Computed values

When the Ru interstitial in alpha-Al2O3 in R-3c (charge +1, spin 1/2, about Ci symmetry, nucleus: O with 4 Al at 1.89 to 2.13 Å and 1 Ru at 2.08 Å, 2.08 Å from the atom with the most spin, mean of 4 alike) is calculated with HSE06 hybrid DFT, the smallest-magnitude principal value of the ¹⁷O hyperfine tensor is -3.84 MHz, the intermediate-magnitude principal value of the ¹⁷O hyperfine tensor is -4.07 MHz, the ¹⁷O A-tensor eigenvalue of largest magnitude is -8.62 MHz and the A_iso^core(¹⁷O) is 0.15 MHz.
When Ga on Zr's site next to a vacancy of O in monoclinic ZrO2 in P21/c (charge +2, spin 1/2, on the O site with 3 Zr at a mean 2.09 Å, about C1 symmetry, nucleus: O with 1 Ga at 1.92 Å and 2 Zr at 2.07 to 2.20 Å, 2.57 Å from the atom with the most spin) is calculated with HSE06 hybrid DFT, the smallest-magnitude principal value of the ¹⁷O hyperfine tensor is -3.93 MHz, the intermediate-magnitude principal value of the ¹⁷O hyperfine tensor is -4.34 MHz, the ¹⁷O A-tensor eigenvalue of largest magnitude is -40.1 MHz and the A_iso^core(¹⁷O) is 9.81 MHz.
When a vacancy on the Zr sublattice in zircon-type ZrSiO4 (charge -1, spin 1/2, about C1 symmetry, nucleus: O with 1 Si at 1.63 Å and 2 Zr at 2.13 to 2.34 Å, 2.76 Å from the atom with the most spin) is calculated with HSE06 hybrid DFT (remark: this charge is never the stable one; the state is in doubt), the smallest-magnitude principal value of the ¹⁷O hyperfine tensor is -0.68 MHz, the intermediate-magnitude principal value of the ¹⁷O hyperfine tensor is -0.82 MHz, the ¹⁷O A-tensor eigenvalue of largest magnitude is -17.4 MHz and the A_iso^core(¹⁷O) is 4.34 MHz.
We ran HSE06 hybrid DFT on a pair made of an O substitutional on N and a vacancy on the N sublattice in c-BN (charge +1, spin 1/2, about Cs symmetry, nucleus: O with 3 B at 1.54 to 1.55 Å, part of the defect, 2.27 Å from the atom with the most spin) (remark: this charge is never the stable one) and found that its smallest-magnitude principal value of the ¹⁷O hyperfine tensor is -30.7 MHz, its intermediate-magnitude principal value of the ¹⁷O hyperfine tensor is -30.8 MHz, its ¹⁷O A-tensor eigenvalue of largest magnitude is -45.5 MHz and its A_iso^core(¹⁷O) is 3.40 MHz.